First-principles data

According to HSE06, lanthanum on the aluminum site adjacent to lanthanum on the aluminum site in alpha-Al2O3 (minimum-energy configuration at every charge state) (remark: the supercell may bias an open shell's anisotropy; a charge isn't stable at this strain; not checked against measurements) has a thermodynamic transition level ε(0/-1) relative to the valence band maximum at a hydrostatic volumetric strain of +1.5% of 7.974 eV and an ε(0/-1) − E_VBM at +2% biaxial (001) strain of 7.847 eV.